First-principles data

Compound	Case	Functional	Remark	Quadrupole coupling C_Q of ¹⁷O [MHz]
a-InZnO (In:Zn = 1:2)	O atom (bonded to 4 Zn; 2.85 Å from the defect) at two interstitial H from a split H2 (charge 0; as one H on metal and a hydroxyl; the metals nearest to either H are Zn at 1.6 Å, Zn at 2.4 Å, Zn at 2.4 Å, Zn at 2.5 Å and In at 2.6 Å)	HSE06 on r2SCAN geometries	such values missed their lab check; a learned potential made the glass	-2.70